Simulation summary

Q: What does a model fitted to full electron-phonon transport (PBEsol, on bands fitted to HSE06's) give for Hf$_2$CO$_2$ in P$\bar{3}$m1 (carriers: both)?
A: The n-type PF_max (averaged over directions, model fitted to full electron-phonon matrix elements) is 27 μW/(cm K²).

Q: What does HSEsol give for Ba$_8$Hf$_3$Zr$_5$O$_{24}$ in R$\bar{3}$m?
A: The computed direct band gap is 4.84 eV, the computed band gap with SOC is 4.80 eV, the density is 7.16 g/cm^3 and the energy relative to competing phases is 0 meV per atom.

Q: What does Boltzmann equation in PET-OMat, on a structure that the potential relaxed and DFT didn't give for Ni$_2$O$_3$ in C2/m (temperature: 300) (remark: without scattering by spins)?
A: The lattice thermal conductivity along the b axis at 300 K from the Boltzmann transport equation with a machine-learning potential is 17.94 W/mK and the c-axis phonon thermal conductivity κ$_{ph}$ at T = 300 K (Boltzmann transport equation, MLFF) is 5.52 W/mK.

Q: What does r2SCAN meta-GGA give for RaPbGe in Pnma?
A: The E$_f$ is -0.5 eV atom⁻¹.

Q: What does r²SCAN+rVV10 give for CaMgSn2Te4 in P4mm?
A: The computed bandgap is 0.2 eV.

Task: estimate the r²SCAN+U with the gap of VASP's G0W0 from r²SCAN, with independent particles result for FeRh3O6 in R3 (gap: G0W0, wavelength: 365, period: 100, width: 30, height: 150).
Answer: refractive index n of the film at 365 nm 2.69 and film extinction coefficient at 365 nm 2.00

Task: estimate the r2SCAN meta-GGA result for La3AgIn2Se8 in I-42d (temperature: 300).
Answer: phonon thermal conductivity κ$_{ph}$ in the direction where it is highest, from the Boltzmann equation with r2SCAN at 300 K 0.46 W/mK, mean κ$_{lat}$ at 300 K with no phonon–isotope scattering (r2SCAN phonon BTE) 0.43 W/mK, relative weight of four-phonon processes in the scattering of heat-conducting phonons at 300 K (r2SCAN Boltzmann transport) 20.0 %, phonon mean free path at which the normalized cumulative κ$_L$ reaches 0.5 (BTE with r2SCAN, T = 300 K) 8.0 nm, κ$_{ph}$,a (300 K, r2SCAN BTE) 0.41 W/mK and κ$_{ph}$(300 K) parallel to b from the Peierls–Boltzmann equation at the r²SCAN level 0.41 W/mK

Task: estimate the vdW-DF-cx result for BiSn$_2$Te$_3$ in Cmcm.
Answer: magnetic moment 0.0 Bohr magnetons per atom